crystal & space group & case & method & specific surface energy [J/m2] \\
\hline
YMoN2 & Pnma & (104) surface plane & r²SCAN & 2.0 \\